{"compound": "TiMnRhGe", "space_group": "F-43m, No. 216", "method": "DFT (PBEsol)", "unit cell dimension a [angstrom]": 5.910, "ρ_calc [g/cc]": 8.954, "mean nearest-neighbor separation [angstrom]": 2.559, "shortest interatomic distance d_min [angstrom]": 2.559}
{"compound": "CdNb2O6", "space_group": "C2/m", "method": "MS-PBEl", "remark": "doubtful", "directional harmonic mean hole mass ⟨1/m_h*⟩⁻¹ [mₑ]": 1.309}
{"compound": "LiNbO3-type magnesium titanate", "system": "Te-on-Mg substitution, 1/8 substitution", "method": "BEEF-vdW", "total spin moment m_s of the cell [μ_B]": 1.999, "maximum spin magnetic moment on a single atom [μ_B]": 0.382}
{"compound": "Sc2Zn2O5", "space_group": "P-3m1, No. 164", "system": "(10-10) slab, thickness t = 8.3 Å", "method": "HISS", "calculated electronic band gap [eV]": 4.30}
{"compound": "Sr2Au4Ga3Al", "space_group": "P-4m2, No. 115", "system": "neutral Ga vacancy (5-fold site), supercell size: 30 atoms, reference: pure elements", "method": "r²SCAN+D4", "remark": "doubtful: it includes the strain energy of another functional's geometry", "defect formation energy [eV]": 1.27}
{"compound": "Ca2Cu2Sn", "space_group": "C2/c, No. 15", "system": "(010) slab, thickness t = 11.2 Å", "method": "hybrid DFT (HSE06)", "remark": "doubtful: it includes the strain energy of another functional's geometry", "E_surf [J/m²]": 0.80}
{"compound": "CaZn2Al2", "space_group": "P4/nmm", "method": "DFT (PBEsol)", "calculated electronic band gap [eV]": 0.00}
{"compound": "AuAg2", "space_group": "Fddd, No. 70", "system": "Pd-on-Au substitution, 1/8 substitution", "method": "TM", "density of states within about 0.4 eV of the Fermi energy [states/eV per atom]": 0.309}
{"compound": "Ca5AuZn4", "space_group": "P4/mmm", "system": "(110) surface, 7.6 Å film", "method": "DFT (r2SCAN)", "E_surf [J/m²]": 0.74}
{"compound": "La3Bi2Te", "space_group": "P-3m1, No. 164", "system": "neutral Te interstitial, 24-atom supercell", "method": "hybrid DFT (HSE06)", "density of states within about 0.4 eV of the Fermi energy [states/eV per atom]": 0.253}
{"compound": "X1-lanthanum oxyorthosilicate", "system": "B-on-Si substitution, 1/4 substitution", "method": "hybrid DFT (HSE06)", "calculated maximum bandgap in the neighbourhood of the Fermi energy [eV]": 3.859, "calculated gap between the highest occupied and lowest unoccupied levels [eV]": 2.313, "total spin moment m_s of the cell [μ_B]": 1, "maximum spin magnetic moment on a single atom [μ_B]": 0.599, "lab value": "La2SiO5 (P21/c): optical gap 4.94 eV (undoped, indirect Tauc plot, diffuse reflectance)"}
{"compound": "CaBiBS4", "space_group": "C2/m", "method": "PET-OMat-S+D3(BJ) (machine-learned potential)", "lowest Γ-point phonon frequency excluding acoustic modes (imaginary reported as negative) [1/cm]": 27.07}
{"compound": "InGaSSe", "space_group": "C2/m, No. 12", "system": "neutral Ga vacancy, 24-atom supercell", "method": "DFT (LDA)", "calculated maximum bandgap in the neighbourhood of the Fermi energy [eV]": 0.878, "calculated gap between the highest occupied and lowest unoccupied levels [eV]": 0.000}
{"compound": "Ti2TaMn", "space_group": "P4/mmm, No. 123", "system": "(110) slab, thickness t = 16.8 Å", "method": "DFT (PBEsol)", "density of states within about 0.2 eV of the Fermi energy [states/eV per atom]": 1.007}
{"compound": "CdBiS2Cl", "space_group": "C2/m, No. 12", "method": "hybrid DFT (HSE06)", "ΔH_f [eV/atom]": -0.72}
{"compound": "Au5Ag4Zn", "space_group": "P4/mmm", "method": "DFT (PBEsol)", "ΔH_f [eV/atom]": -0.10}